## HgCd$_5$Se$_3$Te$_3$ (space group P3m1, #156)
TASK results
CBM effective mass: 0.12 m₀

## PdSiS3 (space group C2/m)
TASK results
CBM effective mass: 0.70 m₀